{"formula": "InGa3Se4", "case": "Al substituting for Ga (site 3 of 3) in a sheet, 1 in 12", "xc": "PBEsol+D3(BJ)", "remark": "doubtful: it includes the strain energy of another functional's geometry", "ΔE_sub [eV]": -0.26}
{"formula": "CaCr2B6", "sg": "Immm", "xc": "r2SCAN meta-GGA", "density of states within about 0.4 eV of the Fermi energy [states/eV per atom]": 0.405}